When Rb2UBr5F (Cm) is calculated with r²SCAN+U, the energy above hull is 30 meV/atom and the density is 4.22 g/cm³.